formula & symmetry & functional & density of states within about 0.4 eV of the Fermi level [states/eV per atom] \\
\hline
monoclinic Pd$_7$InSb$_2$As$_2$ & #12 & HSE06 & 0.261 \\